With r2SCAN, we obtain for a Ga atom (bonded to 4 O; 2.37 Å from the defect) at interstitial H (charge +1; as a hydroxyl; nearest metals Ga at 2.4 Å, Ga at 2.6 Å, Zn at 2.6 Å, Zn at 2.9 Å and Ga at 3.0 Å) in amorphous InGaZnO4 of low density (5.53 g/cm³) (remark: such values missed their lab check; a learned potential made the glass) a quadrupole coupling C_Q of ⁷¹Ga of -18.6 MHz and a field-gradient asymmetry η of 0.69. Calculations on a Ga atom (bonded to 4 O; to 5 O without the defect; 3.69 Å from the defect) at an O vacancy holding one H (charge -1; as H on metal; the missing O was bonded to 2 Ga and 2 Zn; nearest metals Ga at 1.4 Å, Ga at 1.7 Å, Ga at 2.1 Å, Ga at 3.0 Å and Ga at 3.6 Å) in gallium zinc oxide (amorphous, 5 Ga per 1 Zn) with r2SCAN (remark: such values missed their lab check; a learned potential made the glass; metals trap two of the electrons, and in HSE06 such forms are almost never as stable as charge +1) yield a quadrupole coupling C_Q of ⁷¹Ga of -18.4 MHz and a field-gradient asymmetry η of 0.74. With HSE06 on r2SCAN geometries, we obtain for a Ga atom (bonded to 4 O; 2.62 Å from the defect) at interstitial H (charge -1; as a hydroxyl; nearest metals Ga at 2.4 Å, Ga at 2.5 Å, Ga at 2.5 Å, Ga at 2.6 Å and Ga at 2.9 Å) in amorphous Ga2O3 (remark: such values missed their lab check; a learned potential made the glass; metals trap two of the electrons, and in HSE06 such forms are almost never as stable as charge +1) a quadrupole coupling C_Q of ⁷¹Ga of 22.1 MHz. With HSE06 on r2SCAN geometries, we obtain for a Ga atom (bonded to 4 O; 3.19 Å from the defect) at interstitial H (charge -1; as H on metal; nearest metals Zn at 1.7 Å, Zn at 1.8 Å, In at 2.4 Å, In at 3.2 Å and Ga at 3.2 Å) in amorphous oxide with a metal composition of In:Ga:Zn = 4:2:3 (remark: such values missed their lab check; a learned potential made the glass; usually not the lowest form at this charge; includes a lasting rearrangement of the glass) a quadrupole coupling C_Q of ⁷¹Ga of -12.7 MHz. With HSE06 on r2SCAN geometries, we obtain for a Ga atom (bonded to 4 O; 3.25 Å from the defect) at an O vacancy (charge +2; the missing O was bonded to 1 In, 1 Ga and 2 Zn; nearest metals Zn at 2.3 Å, In at 2.7 Å, Zn at 2.7 Å, Ga at 2.9 Å and Ga at 3.3 Å) in amorphous oxide with a metal composition of In:Ga:Zn = 3:1:2 (remark: such values missed their lab check; a learned potential made the glass) a quadrupole coupling C_Q of ⁷¹Ga of 12.2 MHz. With r2SCAN with semicore states, we obtain for a Ga atom (bonded to 5 O at 1.89 to 2.01 Å) in indium gallium oxide (amorphous, 1 In per 2 Ga) (defect-free, melt-quenched sample 2) (remark: such values missed their lab check; a learned potential made the glass; the sign means little, as η is near 1) a quadrupole coupling C_Q of ⁷¹Ga of 15.1 MHz. Calculations on a Ga atom (bonded to 5 O; 2.66 Å from the defect) at an O vacancy holding two H (charge +2; as one H on metal and a hydroxyl; the missing O was bonded to 1 In and 2 Ga; nearest metals In at 1.8 Å, Ga at 1.8 Å, Ga at 2.7 Å, Ga at 2.9 Å and Ga at 3.5 Å) in indium gallium oxide (amorphous, 3 In per 1 Ga) with HSE06 on r2SCAN geometries (remark: such values missed their lab check; a learned potential made the glass) yield a quadrupole coupling C_Q of ⁷¹Ga of 14.5 MHz. Calculations on a Ga atom (neighbours O at 1.89, 1.90, 1.93 and 1.96 Å; H at 1.74 Å; nearest metal Zn at 2.78 Å; 1.74 Å from the defect) at interstitial H (charge -1; as H on metal; nearest metals Ga at 1.7 Å, Ga at 1.8 Å, In at 2.7 Å, Zn at 3.0 Å and Ga at 3.3 Å) in amorphous oxide with a metal composition of In:Ga:Zn = 2:1:2 with HSE06 on r2SCAN geometries (remark: such values missed their lab check; a learned potential made the glass; usually not the lowest form at this charge) yield a quadrupole coupling C_Q of ⁷¹Ga of 21.3 MHz and a field-gradient asymmetry η of 0.58.